DFT results

We ran MACE-MPA-0 (machine-learned potential) on Co2Ti4ScY in P-1 (SL with (m, n) = (2, 2)) and found that its volume is 17.6 Å³ per atom.